crystal & symmetry & theory & remark & electronic density of states near the Fermi level (within about 0.4 eV) [states/eV per atom] \\
\hline
Mg4Hf4Cu3AgCd4 & P-43m & DFT (r2SCAN) & doubtful & 0.371 \\
intermetallic Zr3ScPt4Pd8 & I4/mmm & DFT (r2SCAN) & - & 0.197 \\